According to r2SCAN+rVV10, Na2Sn2I3Br3 [R3, #146] has a formation enthalpy of -1.02 eV atom⁻¹. According to DFT-r2SCAN, LiMg2AlO4 [Cmmm] has a formation enthalpy of -2.96 eV atom⁻¹.